DFT results

## K₂SnTe₅ in I4/mcm, #140
r2SCAN+rVV10 results
cell volume per atom: 34.4 Å³ per atom

## Sn2O(SO4) in C2/m
r2SCAN results
volumetric mass density: 4.93 g/cm^3
atomization energy per atom: 4.37 eV atom⁻¹
experiment: Sn2O(SO4) (P-421c): density = 4.35 g/cm³ (calculated from X-ray cell)

## K₂TlTe₆ in I4/mmm, #139
r2SCAN+rVV10 results
spectral bandwidth of optical hyperbolicity: 2.89 eV
C*ab: 2
lightness in CIE L*a*b* colour space: 86
redness (a*): 0.00
CIE b*: 2
lowest plasma energy Ep over electric-field directions: 0.33 eV

## Na₃Pt₄B₂ in Amm2, #38
PBEsol results
ΔEf: -0.34 eV atom⁻¹

## Sr4SnS5 in I4/mmm
a calculation of effective masses (r2SCAN on HSE06's structure, without spin-orbit coupling) results
mean hole effective mass mh*: 0.19 m_0
electron DOS mass: 0.84 m_0
effective electron mass mn* in the direction of lowest mass: 0.14 m_0
vertical energy gap from the conduction band edge to the next band up: 0.97 eV
valence-band DOS effective mass: 0.77 m_0
minimum eigenvalue of the hole effective-mass tensor: 0.12 m_0

## Ra₂AuPb in Fm3̄m, #225
PBEsol results
ΔEf: -0.44 eV atom⁻¹

## RbCrSnS4 in Pm
r2SCAN+rVV10 results
remark: or more
largest principal effective mass of holes: 50 m_0

## AlSb in F-43m
DD-r2SCANH with spin-orbit coupling results
calculated band gap: 1.69 eV
experiment: band gap = 1.65 eV (300 K)

## MgNiN in P42/mmc
a learned potential, at 300 K with vibrations, on a structure that the potential relaxed and DFT didn't results
finite-temperature volume V at 300 K (MLIP, vibrations included): 12.15 Å³ per atom

## BaB₂C₅ in C2, #5
r2SCAN results
ΔEf: -0.23 eV atom⁻¹

## Rb₂SiF₆ in Fm3̄m, #225
HSE06 results
calculated band gap: 9.59 eV

## BaZnPb in P6₃/mmc, #194
r2SCAN results
volumetric mass density: 6.87 g/cm^3
E_compound − E_competing phases: 19 meV atom⁻¹
atomization energy per atom: 2.66 eV atom⁻¹
electronic DOS g(EF): 0.14 per eV per atom